Q: What does GGA-PBEsol give for KO2STa (P4mm)?
A: The E_form is -2.20 eV atom⁻¹.

Q: What does PBE0@PBE give for the gallium aluminum phosphide Ga2AlP3 (P3m1)?
A: The calculated band-gap energy is 2.90 eV.

Task: estimate the GGA-PBEsol result for H2MnFeO4 (Pmc21) (-0.5% uniaxial strain along [010]).
Answer: V/N 8.0 Å³/atom

Task: estimate the rVV10 result for the cadmium tin oxide CdSnO2 (P4/nmm).
Answer: E_form -1.17 eV atom⁻¹